Simulation summary

TaPt3 (P21/m) was studied in DFT (r2SCAN), where its mean Bader charge (Ta) equals 1.84 e and its mean Bader charge (Pt) equals -0.61 e.
Cs₂CaYbAs₂ (P4̄m2) was studied in r2SCAN+rVV10, where its mean Bader charge (Cs) equals 0.66 e, its mean Bader charge (Ca) equals 1.37 e, its mean Bader charge (Yb) equals 1.31 e and its mean Bader charge (As) equals -2.00 e.